DFT results

CGe4Si5 in #160, -2% axial strain in the [0001] direction by GFN1-xTB (tight binding) => volume 20.4 A^3/atom